Calculated properties

- amorphous InGaZnO4, O atom (bonded to 1 In, 2 Ga and 1 Zn; 3.63 Å from the defect) at an O vacancy (charge 0; the missing O was bonded to 1 In, 1 Ga and 2 Zn; nearest metals Ga at 1.8 Å, In at 2.3 Å, Zn at 2.5 Å, Zn at 2.5 Å and Zn at 3.2 Å): HSE06 on r2SCAN geometries (remark: such values missed their lab check; a learned potential made the glass) nuclear quadrupole coupling constant C_Q of ¹⁷O -1.29 MHz
- densified form of amorphous SiO2, one CH4 molecule, guest at the saddle point in one glass model's migration bottleneck, inside a ring with 9 Si and 9 O members, centred 2.17 Å from the nearest atom before gas insertion, tightest contact H to O 2.05 Å: r2SCAN+rVV10 (remark: the glass is a bond-switching model) ω_harm of the guest (13th highest mode, fixed host) 370 cm-1, ω_harm of the guest (14th highest mode, fixed host) 320 cm-1
- Zn(C2H5)* → Zn* + C2H5* on Ru(0001): rev-vdW-DF2 (remark: this method puts whole depositions too far uphill) ΔE_r (each adsorbed species calculated separately) -0.43 eV
- Si(111) covered with hydrogen except at the reacting site, band of the bend of SiH bonded to three Si (4 modes per cell) at the reacting site before the step SiH2Cl2(g) → SiHCl2* + H* (at two neighbouring top atoms (bare Si and bare Si)), cell area 1.2 nm²: rev-vdW-DF2 (remark: not checked against measurements) integrated IR absorption intensity per cell, polarised along the surface normal 0.0 km/mol
- reaction Mo(Cp)* → Mo* + (Cp)* on Mo(321): harmonic transition-state theory on RPBE//rev-vdW-DF2 log10 k_fwd (s⁻¹) at 200 °C 11.2, log10 k_fwd (s⁻¹) at 300 °C 11.6, log10 k_fwd (s⁻¹) at 400 °C 11.8, log10 k_b (s⁻¹ per site, unit coverages) at 300 °C 5.9
- D019 WIr3, structure optimized with r2SCAN: r2SCAN+SOC + Boltzmann transport with a constant mean free path (remark: the same calculation in r2SCAN missed its lab check; a component's sign depends on the scattering that is assumed) normal Hall coefficient at 295 K (low field along a, negative for n-type conduction) -1.03 ×10⁻¹⁰ m³/C, low-field ordinary Hall coeff. (295 K, B ∥ c, n-type negative) 3.11 ×10⁻¹⁰ m³/C, ordinary ⟨R_H⟩ (295 K, B → 0, orientation average) 0.346 ×10⁻¹⁰ m³/C
- CH3NHCCH2_ads on rhodium (111): RPBE//rev-vdW-DF2 (remark: the same calculation in rev-vdW-DF2 missed its lab check) E_form (ref. CH4(g), NH3(g), H2(g)) 3.82 eV
- m-phase ZrO2 (P21/c) containing lanthanum at 6.25% and tantalum at 6.25% of all cations, +2% biaxial strain relative to the polar phase's (001) plane, lowest-energy orientation for this phase, one Zr28La2Ta2O64 SQS cell: r2SCAN+rVV10 unit-cell volume per cation site 35.88 Å3, σ_in-plane, mean (+ tensile, − compressive) 0.2 GPa
- an isolated pair of neutral H and Y atoms, lowest electronic state found, relative to the separate atoms: scalar-relativistic MP2 (remark: not checked against measurements) interaction potential at an internuclear distance of 0.25 Å 516.2 eV, interaction potential at an internuclear distance of 0.3 Å 355.8 eV, interaction potential at an internuclear distance of 0.35 Å 257.9 eV, interaction potential at an internuclear distance of 0.4 Å 192.3 eV, interaction potential at an internuclear distance of 0.45 Å 145.2 eV, interaction potential at an internuclear distance of 0.5 Å 110.5 eV
- the reaction CH2CH2OH* → CH2CHOH* + H* on Cu(111): rev-vdW-DF2 (remark: not checked against measurements) ΔE_r (each adsorbed species calculated separately) 0.09 eV
- β-silicon nitride (No. 176), C interstitial (C_i), charge -2, on the N site with 3 Si at 1.73 to 1.74 Å, atom: Si with 3 N at 1.72 to 1.74 Å and 1 C at 1.80 Å, 1.8 Å from the defect: HSE06 ΔSCF on r2SCAN geometries (remark: such values missed their lab check; the frozen core may make Si's shifts 10 to 20% too large) Si 2p core-level binding energy shift from the defect-free crystal -1.65 eV